Within HSE06, a neutral B vacancy in Ag2SbBS4 [Pmn21] (32-atom cell) is found to have a calculated widest gap near the Fermi level of 2.051 eV and a calculated gap between filled and empty levels of 0.000 eV. Within PBEsol+DMFT, RbPdF6 [R-3m, no. 166] is found to have a largest lasting moment of a d shell in the paramagnet of 0.745 μB and a largest instantaneous moment of a d shell of 1.389 μB. The (11-20) surface of In2S3 [R-3c] (13.1 Å film) was studied in HSE06, where its mean distance to the nearest neighbour equals 2.523 Å, its distance between the film's outermost nuclei equals 12.82 Å and its shortest distance between two atoms equals 2.440 Å. Within r²SCAN, ordered Ta0.375Nb0.625 [P4/mmm, no. 123] is found to have a density of states within about 0.4 eV of the Fermi level of 1.360 states/eV per atom. The I_Te defect in Th3P4-type La3Te4 (1 in 16) was studied in PBEsol, where its substitution energy equals 0.56 eV. The Te_P defect in In4N2PAs [P3m1, no. 156] (1 in 4) was studied in LDA (remark: doubtful: it includes the strain energy of another functional's geometry), where its substitution energy equals 0.64 eV. The Sn_In defect (site 1 of 2) in ScInO3 [R3, no. 146] (1 in 8) was studied in r²SCAN, where its substitution energy equals 1.72 eV. Within r²SCAN, a (100) slab of CoTi2S4 [C2/m, no. 12] (11.0 Å film) is found to have a net magnetic moment of 0.40 μB/atom.